Simulation summary

formula & system & functional & remark & result \\
\hline
Ge at the Σ5 (001) twist grain boundary in fcc Ir & substituting on the most open Ir site, one solute atom per 0.74 nm² & r2SCAN meta-GGA & this method missed its lab check & segregation energy from substitutional solution in bulk iridium (negative when the solute is bound) -0.32 eV \\
W solute at the Ir(111)∥bcc-Ta(110) CSL interface & area per solute 0.77 nm², surface cell ratio 6:5, relative rotation 19.5°, residual Ta strain 0.8% / -1.3% & r2SCAN meta-GGA & not checked against measurements; an idealized interface, with no sites tried inside the Ta & solute binding energy at the most stable site relative to a substitutional site in bulk Ir, negative if bound 0.16 eV \\
interfacial Ti at coincident Ir(111)/w-AlN(0001̄) (N-terminated) & most open Ir site, solute density 1/0.77 nm⁻², coincidence cell 4:3, twist 30°, ε(AlN) = 1%, 1% & r2SCAN meta-GGA & not checked against measurements; an idealized interface, with no sites tried inside the AlN & segregation energy from substitutional solution in bulk iridium (negative when the solute is bound) -0.18 eV \\